{"formula": "H3PO4-mediated Ge–O bond scission in the GeO2 model cluster Ge(OH)3-OGe(OH)3 in water", "case": "3 further explicit waters, etchant at 1 mol/L, associative path", "xc": "r2SCAN-D4/SMD//B3LYP-D4", "remark": "this method missed its lab check", "Gibbs energy change ΔG for forming the prereaction complex from the separated reactants at 25 °C [kJ mol⁻¹]": -6.9, "first transition-state free energy referenced to the reactants at infinite separation (germanium–oxygen bond formation, 25 °C) [kJ mol⁻¹]": 14.2, "G(adduct intermediate) − G(separated reactants) at 25 °C [kJ mol⁻¹]": 5.3, "ΔG‡ of the second TS (Ge–O scission with H transfer, 25 °C) measured from the separated reactants [kJ mol⁻¹]": 17.6, "Gibbs energy ΔG of the post-reactive complex relative to the reactants at infinite separation (25 °C) [kJ mol⁻¹]": 3.4}
{"formula": "HF-mediated Ge–Si bond scission in the SiGe model cluster Ge(SiH3)2F-SiH3 in water", "case": "3 further explicit waters, etchant at 1 mol/L, associative path", "xc": "PBE0-D3(BJ)/SMD//B3LYP-D4", "remark": "this method missed its lab check", "Gibbs energy change ΔG for forming the prereaction complex from the separated reactants at 25 °C [kJ mol⁻¹]": 27.6, "G(adduct intermediate) − G(separated reactants) at 25 °C [kJ mol⁻¹]": 41.4, "ΔG‡ of the second TS (Ge–Si scission with H transfer, 25 °C) measured from the separated reactants [kJ mol⁻¹]": 157.3, "Gibbs energy ΔG of the post-reactive complex relative to the reactants at infinite separation (25 °C) [kJ mol⁻¹]": 22.4}
{"formula": "H3PO4 attack on SiF3-F with Si–F cleavage in water", "case": "3 further explicit waters, etchant at 1 mol/L, associative path", "xc": "r2SCAN-D4/SMD//B3LYP-D4", "remark": "this method missed its lab check", "Gibbs energy change ΔG for forming the prereaction complex from the separated reactants at 25 °C [kJ mol⁻¹]": 26.2, "G(TS1) − G(separated reactants) for Si–O bond formation with H transfer at 25 °C [kJ mol⁻¹]": 32.8, "Gibbs free energy of the first intermediate (adduct) relative to the separated reactants at 25 °C [kJ mol⁻¹]": -16.1, "Gibbs energy of the Si–O bond-forming transition state (TS2) at 25 °C measured from the reactants at infinite separation [kJ mol⁻¹]": 1.6, "ΔG of the second intermediate vs. separated reactants (adduct, 25 °C) [kJ mol⁻¹]": -21.7, "Gibbs free energy of TS3 (Si-F bond cleavage and H transfer) relative to the separated reactants at 25 °C [kJ mol⁻¹]": 33.6}
{"formula": "oxidative attack of peracetic acid on the Si–Ge bond of SiHF2–GeH3 (a cluster mimicking SiGe) in aqueous medium", "case": "3 further explicit waters, etchant at 1 mol/L, multistep oxidation", "xc": "ωB97M-V/SMD//B3LYP-D4", "remark": "this method missed its lab check", "Gibbs energy change ΔG for forming the prereaction complex from the separated reactants at 25 °C [kJ mol⁻¹]": 23.1, "G(TS1) − G(separated reactants) for Si–O bond formation with H transfer at 25 °C [kJ mol⁻¹]": 31.4, "G(adduct intermediate) − G(separated reactants) at 25 °C [kJ mol⁻¹]": 29.1, "ΔG‡ of TS2 measured from the separated reactants at 25 °C (Ge–O formation with Si–Ge and O–O scission and H transfer) [kJ mol⁻¹]": 48.9, "Gibbs energy ΔG of the post-reactive complex relative to the reactants at infinite separation (25 °C) [kJ mol⁻¹]": -458.9}
{"formula": "splitting of the Ge-Ge bond by HF under aqueous conditions in the GeH2F-GeH3 cluster representing germanium", "case": "3 further explicit waters, etchant at 1 mol/L, associative path", "xc": "r2SCAN-D4/SMD//B3LYP-D4", "remark": "this method missed its lab check", "Gibbs energy change ΔG for forming the prereaction complex from the separated reactants at 25 °C [kJ mol⁻¹]": 24.1, "G(adduct intermediate) − G(separated reactants) at 25 °C [kJ mol⁻¹]": 37.5, "ΔG(separated reactants → TS2) at 25 °C (H transfer with Ge–Ge bond breaking) [kJ mol⁻¹]": 129.3, "Gibbs energy ΔG of the post-reactive complex relative to the reactants at infinite separation (25 °C) [kJ mol⁻¹]": 14.6}
{"formula": "aqueous-phase hydrolysis of the B-O linkage by H3O⁺ in the B(OH)2-OB(OH)2 cluster representing B2O3", "case": "3 further explicit waters, etchant at 1 mol/L, associative path", "xc": "ωB97M-V/C-PCM//B3LYP-D4", "remark": "this method missed its lab check; probably too high, as the hydronium must stay beside the bond", "Gibbs energy change ΔG for forming the prereaction complex from the separated reactants at 25 °C [kJ mol⁻¹]": 30.7, "first transition-state free energy referenced to the reactants at infinite separation (boron–oxygen bond formation, 25 °C) [kJ mol⁻¹]": 65.3, "Gibbs free energy of the first intermediate (adduct) relative to the separated reactants at 25 °C [kJ mol⁻¹]": 59.4, "free energy of the hydrogen-transfer transition state TS2 with respect to the isolated reactants at 25 °C [kJ mol⁻¹]": 76.7, "ΔG of the second intermediate vs. separated reactants (adduct, 25 °C) [kJ mol⁻¹]": 67.7, "Gibbs free energy of TS3 (B-O bond cleavage and H transfer) relative to the separated reactants at 25 °C [kJ mol⁻¹]": 68.9}
{"formula": "aqueous cleavage of the Si-O bond of Si(CH3)-O at a corner of the cage Si4O6, whose other corners bear H (a cluster model of a low-k organosilicate) by HF2⁻", "case": "3 further explicit waters, etchant at 1 mol/L, associative path", "xc": "ωB97M-V/C-PCM//B3LYP-D4", "remark": "this method missed its lab check", "Gibbs energy change ΔG for forming the prereaction complex from the separated reactants at 25 °C [kJ mol⁻¹]": 35.7, "first transition-state free energy referenced to the reactants at infinite separation (silicon–fluorine bond formation, 25 °C) [kJ mol⁻¹]": 50.8, "G(adduct intermediate) − G(separated reactants) at 25 °C [kJ mol⁻¹]": 37.2, "ΔG‡ of TS2 (Si–O scission with 2 H transfers, 25 °C) measured from the separated reactants [kJ mol⁻¹]": 42.9, "Gibbs energy ΔG of the post-reactive complex relative to the reactants at infinite separation (25 °C) [kJ mol⁻¹]": -31.6}
{"formula": "neutral aqueous hydrolysis of SiF3-H at the Si–H bond", "case": "3 further explicit waters, in pure water, associative path", "xc": "ωB97M-V/C-PCM//B3LYP-D4", "remark": "this method missed its lab check", "Gibbs energy change ΔG for forming the prereaction complex from the separated reactants at 25 °C [kJ mol⁻¹]": 29.1, "Gibbs free energy of the first intermediate (adduct) relative to the separated reactants at 25 °C [kJ mol⁻¹]": 13.4, "ΔG of the second intermediate vs. separated reactants (adduct, 25 °C) [kJ mol⁻¹]": 23.4, "Gibbs energy of the third transition state relative to the separated reactants (Si-H breaks and 2 H transfers, 25 °C) [kJ/mol]": 70.5, "Gibbs energy ΔG of the post-reactive complex relative to the reactants at infinite separation (25 °C) [kJ mol⁻¹]": -60.2}
{"formula": "the aqueous cleavage of the Si-O bond of Si(OH)3-OSiH3 (a cluster model of SiO2) by HF with HCl", "case": "3 further explicit waters, etchant at 1 mol/L, its parts already together, associative path", "xc": "PBE0-D3(BJ)/SMD//B3LYP-D4", "remark": "this method missed its lab check", "Gibbs energy change ΔG for forming the prereaction complex from the separated reactants at 25 °C [kJ mol⁻¹]": 7.3, "G(TS1) − G(separated reactants) for Si–F bond formation with H transfer at 25 °C [kJ mol⁻¹]": 60.2, "Gibbs free energy of the first intermediate (adduct) relative to the separated reactants at 25 °C [kJ mol⁻¹]": 38.0, "free energy of the hydrogen-transfer transition state TS2 with respect to the isolated reactants at 25 °C [kJ mol⁻¹]": 44.2, "ΔG of the second intermediate vs. separated reactants (adduct, 25 °C) [kJ mol⁻¹]": 36.8, "Gibbs energy ΔG of the post-reactive complex relative to the reactants at infinite separation (25 °C) [kJ mol⁻¹]": 3.9}
{"formula": "silicon nitride wet-etch step in which aqueous F⁻ with NH4⁺ breaks the Si-N bond of the model cluster Si(OH)3-NHSiH3", "case": "3 further explicit waters, etchant at 1 mol/L, its parts already together, associative path", "xc": "r2SCAN-D4/SMD//B3LYP-D4", "remark": "this method missed its lab check", "Gibbs energy change ΔG for forming the prereaction complex from the separated reactants at 25 °C [kJ mol⁻¹]": 0.0, "first transition-state free energy referenced to the reactants at infinite separation (silicon–fluorine bond formation, 25 °C) [kJ mol⁻¹]": 34.6, "Gibbs free energy of the first intermediate (adduct) relative to the separated reactants at 25 °C [kJ mol⁻¹]": 22.2, "free energy of the hydrogen-transfer transition state TS2 with respect to the isolated reactants at 25 °C [kJ mol⁻¹]": 29.4, "ΔG of the second intermediate vs. separated reactants (adduct, 25 °C) [kJ mol⁻¹]": 14.9, "Gibbs energy ΔG of the post-reactive complex relative to the reactants at infinite separation (25 °C) [kJ mol⁻¹]": -13.1}
{"formula": "breaking in water of the tantalum–oxygen bond of TaO(OH)2-OTaO(OH)2, a cluster mimicking Ta2O5, by NH2OH binding through its own oxygen", "case": "3 further explicit waters, etchant at 1 mol/L, a path on which the metal first binds the new group", "xc": "PBE0-D3(BJ)/SMD//B3LYP-D4", "remark": "this method missed its lab check; includes the metal's uptake of water; the metal may hold too few waters; forms with a further bridge, which can be much lower, were left out", "Gibbs energy change ΔG for forming the prereaction complex from the separated reactants at 25 °C [kJ mol⁻¹]": -50.8, "G(TS1) − G(separated reactants) for Ta–O bond formation with H transfer at 25 °C [kJ mol⁻¹]": -31.4, "free-energy difference at 25 °C (first intermediate, with the bond intact and a non-water entering group attached to the metal, minus separated reactants) [kJ mol⁻¹]": -67.1, "free energy of the hydrogen-transfer transition state TS2 with respect to the isolated reactants at 25 °C [kJ mol⁻¹]": -48.3, "ΔG(separated reactants → Int2) at 25 °C, with the bond still intact and a new ligand other than water on the metal [kJ mol⁻¹]": -46.8, "relative Gibbs energy of TS3 (Ta-O scission, 25 °C, separated reactants = 0) [kJ mol⁻¹]": -21.5}
{"formula": "aqueous-phase reaction of HF, aided by H3O⁺, with the silicon nitride model compound SiF3-NHSi(OH)3 to break the Si–N bond", "case": "3 further explicit waters, etchant at 1 mol/L, its parts already together, associative path", "xc": "ωB97M-V/SMD//B3LYP-D4", "remark": "this method missed its lab check", "Gibbs energy change ΔG for forming the prereaction complex from the separated reactants at 25 °C [kJ mol⁻¹]": 22.8, "G(TS1) − G(separated reactants) for Si–F bond formation with H transfer at 25 °C [kJ mol⁻¹]": 35.5, "Gibbs free energy of the first intermediate (adduct) relative to the separated reactants at 25 °C [kJ mol⁻¹]": 14.4, "free energy of the hydrogen-transfer transition state TS2 with respect to the isolated reactants at 25 °C [kJ mol⁻¹]": 25.8, "ΔG of the second intermediate vs. separated reactants (adduct, 25 °C) [kJ mol⁻¹]": -20.7, "relative Gibbs energy of TS3 at 25 °C (Si-O bond formation and H transfer, separated reactants = 0) [kJ mol⁻¹]": -8.3}
{"formula": "oxidative reaction of CH3C(O)OOH with the Si–Si linkage of the silicon model cluster SiH(SiH3)(OH)–SiH3 in aqueous medium", "case": "3 further explicit waters, etchant at 1 mol/L, multistep oxidation", "xc": "ωB97M-V/C-PCM//B3LYP-D4", "remark": "this method missed its lab check", "Gibbs energy change ΔG for forming the prereaction complex from the separated reactants at 25 °C [kJ mol⁻¹]": 23.0, "G(adduct intermediate) − G(separated reactants) at 25 °C [kJ mol⁻¹]": 77.5, "G_rel of TS2 (Si–O formation, Si–Si and O–O scission, 25 °C, zero at isolated reactants) [kJ mol⁻¹]": 91.1, "Gibbs energy ΔG of the post-reactive complex relative to the reactants at infinite separation (25 °C) [kJ mol⁻¹]": -514.8}
{"formula": "F⁻-induced Hf–N scission under aqueous conditions in the Hf(OH)3-NHHf(OH)3 cluster model of an oxidized hafnium nitride surface", "case": "3 further explicit waters, etchant at 1 mol/L, a path on which the metal first binds the new group", "xc": "r2SCAN-D4/SMD//B3LYP-D4", "remark": "this method missed its lab check; includes the metal's uptake of water; the metal may hold too few waters; forms with a further bridge, which can be much lower, were left out", "Gibbs energy change ΔG for forming the prereaction complex from the separated reactants at 25 °C [kJ mol⁻¹]": -133.1, "G(TS1) − G(separated reactants) for Hf–F bond formation with H transfer at 25 °C [kJ mol⁻¹]": -124.7, "ΔG(separated reactants → intermediate) at 25 °C, with the bond still intact and a new ligand other than water on the metal [kJ mol⁻¹]": -189.2, "ΔG_TS2 relative to the free reactants (Hf-N breaking, T = 25 °C) [kJ mol⁻¹]": -110.8, "Gibbs energy ΔG of the post-reactive complex relative to the reactants at infinite separation (25 °C) [kJ mol⁻¹]": -220.6}
{"formula": "the aqueous cleavage of the Si-Si bond of Si(SiH3)2(OH)-SiH3 (a cluster model of silicon) by HF2⁻", "case": "3 further explicit waters, etchant at 1 mol/L, associative path", "xc": "ωB97M-V/SMD//B3LYP-D4", "remark": "this method missed its lab check", "Gibbs energy change ΔG for forming the prereaction complex from the separated reactants at 25 °C [kJ mol⁻¹]": 18.2, "first transition-state free energy referenced to the reactants at infinite separation (silicon–fluorine bond formation, 25 °C) [kJ mol⁻¹]": 54.7, "Gibbs free energy of the first intermediate (adduct) relative to the separated reactants at 25 °C [kJ mol⁻¹]": 37.8, "Gibbs energy of the 2nd intermediate with respect to the infinitely separated reactants at 25 °C (bond ruptured, new group attached to the centre) [kJ mol⁻¹]": 60.8, "Gibbs free energy of TS3 (2 H transfers) relative to the separated reactants at 25 °C [kJ mol⁻¹]": 67.9, "Gibbs energy ΔG of the post-reactive complex relative to the reactants at infinite separation (25 °C) [kJ mol⁻¹]": -95.4}
{"formula": "aqueous cleavage of the Si-C bond of Si(OH)3-CH2Cl (a cluster model of a low-k film, as made or after a plasma) by HF2⁻", "case": "3 further explicit waters, etchant at 1 mol/L, associative path", "xc": "ωB97M-V/C-PCM//B3LYP-D4", "remark": "this method missed its lab check", "Gibbs energy change ΔG for forming the prereaction complex from the separated reactants at 25 °C [kJ mol⁻¹]": 5.0, "G(TS1) − G(separated reactants) for Si–F bond formation with H transfer at 25 °C [kJ mol⁻¹]": 53.2, "G(adduct intermediate) − G(separated reactants) at 25 °C [kJ mol⁻¹]": 32.4, "TS2 free energy relative to the reactants at infinite separation (Si-C breaking, transfer of 3 H, T = 25 °C) [kJ mol⁻¹]": 123.3, "Gibbs energy ΔG of the post-reactive complex relative to the reactants at infinite separation (25 °C) [kJ mol⁻¹]": -92.8}
{"formula": "aqueous cleavage of the In-O bond of In(OH)2(H2O)-OSn(OH)3 (a cluster model of an oxide of In, Ga, Zn or Sn, such as IGZO or ITO) by oxalic acid", "case": "3 further explicit waters, etchant at 1 mol/L, a path on which the metal first binds the new group", "xc": "PBE0-D3(BJ)/SMD//B3LYP-D4", "remark": "this method missed its lab check; includes the metal's uptake of water; the metal may hold too few waters; forms with a further bridge, which can be much lower, were left out", "Gibbs energy change ΔG for forming the prereaction complex from the separated reactants at 25 °C [kJ mol⁻¹]": -20.3, "first transition-state free energy referenced to the reactants at infinite separation (indium–oxygen bond formation, 25 °C) [kJ mol⁻¹]": 26.9, "free-energy difference at 25 °C (first intermediate, with the bond intact and a non-water entering group attached to the metal, minus separated reactants) [kJ mol⁻¹]": -57.8, "ΔG(separated reactants → Int2) at 25 °C, with the bond still intact and a new ligand other than water on the metal [kJ mol⁻¹]": -67.9, "relative Gibbs energy of TS3 (In-O scission, 25 °C, separated reactants = 0) [kJ mol⁻¹]": -19.5, "Gibbs energy ΔG of the post-reactive complex relative to the reactants at infinite separation (25 °C) [kJ mol⁻¹]": -30.3}
{"formula": "the aqueous cleavage of the Si-C bond of Si(OH)3-C≡CH (a cluster model of a low-k film, as made or after a plasma) by water", "case": "3 further explicit waters, in pure water, associative path", "xc": "ωB97M-V/SMD//B3LYP-D4", "remark": "this method missed its lab check", "Gibbs energy change ΔG for forming the prereaction complex from the separated reactants at 25 °C [kJ mol⁻¹]": 11.2, "first transition-state Gibbs energy referenced to infinitely separated reactants (silicon–oxygen bond formation and 2 hydrogen transfers, 25 °C) [kJ mol⁻¹]": 83.2, "G(adduct intermediate) − G(separated reactants) at 25 °C [kJ mol⁻¹]": 77.0, "TS2 free energy relative to the reactants at infinite separation (Si-C breaking, transfer of 2 H, T = 25 °C) [kJ mol⁻¹]": 102.0, "Gibbs energy ΔG of the post-reactive complex relative to the reactants at infinite separation (25 °C) [kJ mol⁻¹]": -50.2}
{"formula": "Ge-Ge scission by OH⁻(aq) (Ge model cluster: Ge(GeH3)(OH)2-GeH3)", "case": "3 further explicit waters, etchant at 1 mol/L, associative path", "xc": "PBE0-D3(BJ)/SMD//B3LYP-D4", "remark": "this method missed its lab check", "Gibbs energy change ΔG for forming the prereaction complex from the separated reactants at 25 °C [kJ mol⁻¹]": 9.6, "G(TS1) − G(separated reactants) for Ge–O bond formation with H transfer at 25 °C [kJ mol⁻¹]": 41.4, "Gibbs free energy of the first intermediate (adduct) relative to the separated reactants at 25 °C [kJ mol⁻¹]": 35.2, "ΔG‡ of TS2 (Ge–Ge scission, 25 °C) measured from the separated reactants [kJ mol⁻¹]": 61.8, "Gibbs energy of the 2nd intermediate with respect to the infinitely separated reactants at 25 °C (bond ruptured, new group attached to the centre) [kJ mol⁻¹]": 50.4, "Gibbs free energy change at 25 °C from the isolated reactants to the third transition state (transfer of hydrogen) [kJ mol⁻¹]": 72.3}
{"formula": "the aqueous cleavage of the Si-H bond of SiH2(SiH3)-H (a cluster model of silicon) by HF2⁻", "case": "3 further explicit waters, etchant at 1 mol/L, associative path", "xc": "PBE0-D3(BJ)/SMD//B3LYP-D4", "remark": "this method missed its lab check", "Gibbs energy change ΔG for forming the prereaction complex from the separated reactants at 25 °C [kJ mol⁻¹]": 29.9, "first transition-state Gibbs energy referenced to infinitely separated reactants (silicon–fluorine bond formation and 2 hydrogen transfers, 25 °C) [kJ mol⁻¹]": 67.3, "G(adduct intermediate) − G(separated reactants) at 25 °C [kJ mol⁻¹]": 63.4, "ΔG(TS2, Si–H cleavage + H transfer) vs. separated reactants at 25 °C [kJ mol⁻¹]": 72.0, "Gibbs energy ΔG of the post-reactive complex relative to the reactants at infinite separation (25 °C) [kJ mol⁻¹]": -35.0}
{"formula": "germanium–hydrogen bond cleavage by HF in aqueous media for germanium modeled as a Ge(GeH3)(OH)2–H cluster", "case": "3 further explicit waters, etchant at 1 mol/L, associative path", "xc": "r2SCAN-D4/SMD//B3LYP-D4", "remark": "this method missed its lab check", "Gibbs energy change ΔG for forming the prereaction complex from the separated reactants at 25 °C [kJ mol⁻¹]": 13.9, "G(adduct intermediate) − G(separated reactants) at 25 °C [kJ mol⁻¹]": 50.6, "ΔG(TS2, Ge–H cleavage + H transfer) vs. separated reactants at 25 °C [kJ mol⁻¹]": 93.1, "Gibbs energy ΔG of the post-reactive complex relative to the reactants at infinite separation (25 °C) [kJ mol⁻¹]": -20.0}
{"formula": "In-N bond breaking by OH⁻(aq) in InN modeled as an In(OH)2(H2O)-NHIn(OH)2(H2O) cluster", "case": "3 further explicit waters, etchant at 1 mol/L, hydrolysis", "xc": "ωB97M-V/SMD//B3LYP-D4", "remark": "this method missed its lab check; includes the metal's uptake of water; the metal may hold too few waters; forms with a further bridge, which can be much lower, were left out", "Gibbs energy change ΔG for forming the prereaction complex from the separated reactants at 25 °C [kJ mol⁻¹]": -47.9, "activation free energy ΔG‡ for breaking the In-N bond at 25 °C (referenced to infinitely separated reactants) [kJ mol⁻¹]": 8.7, "Gibbs energy ΔG of the post-reactive complex relative to the reactants at infinite separation (25 °C) [kJ mol⁻¹]": -51.5}
{"formula": "HF-mediated Y–O bond scission in the Y2O3 model cluster YF2(H2O)-OY(OH)2(H2O) in water", "case": "3 further explicit waters, etchant at 1 mol/L, a path on which the metal first binds the new group", "xc": "PBE0-D3(BJ)/SMD//B3LYP-D4", "remark": "this method missed its lab check; includes the metal's uptake of water; the metal may hold too few waters; forms with a further bridge, which can be much lower, were left out", "Gibbs energy change ΔG for forming the prereaction complex from the separated reactants at 25 °C [kJ mol⁻¹]": -91.3, "first transition-state free energy referenced to the reactants at infinite separation (yttrium–fluorine bond formation, 25 °C) [kJ mol⁻¹]": -67.0, "free-energy difference at 25 °C (first intermediate, with the bond intact and a non-water entering group attached to the metal, minus separated reactants) [kJ mol⁻¹]": -103.0, "ΔG(separated reactants → Int2) at 25 °C, with the bond still intact and a new ligand other than water on the metal [kJ mol⁻¹]": -65.9, "relative Gibbs energy of TS3 (Y-O scission, 25 °C, separated reactants = 0) [kJ mol⁻¹]": -65.6, "Gibbs energy ΔG of the post-reactive complex relative to the reactants at infinite separation (25 °C) [kJ mol⁻¹]": -81.9}
{"formula": "the aqueous cleavage of the In-As bond of In(OH)2(H2O)-AsH2 (a cluster model of InAs) by acid hydrolysis with H3O⁺", "case": "3 further explicit waters, etchant at 1 mol/L, hydrolysis", "xc": "ωB97M-V/C-PCM//B3LYP-D4", "remark": "this method missed its lab check; includes the metal's uptake of water; the metal may hold too few waters", "Gibbs energy change ΔG for forming the prereaction complex from the separated reactants at 25 °C [kJ mol⁻¹]": -52.4, "Gibbs energy of the first transition state relative to the separated reactants (3 H transfers, 25 °C) [kJ/mol]": 72.0, "Gibbs free energy of the intermediate (bond intact, no new ligand other than water on the metal) relative to the separated reactants at 25 °C [kJ mol⁻¹]": 21.9, "ΔG_TS2 relative to the free reactants (In-As breaking, T = 25 °C) [kJ mol⁻¹]": 24.9, "Gibbs energy ΔG of the post-reactive complex relative to the reactants at infinite separation (25 °C) [kJ mol⁻¹]": 24.2}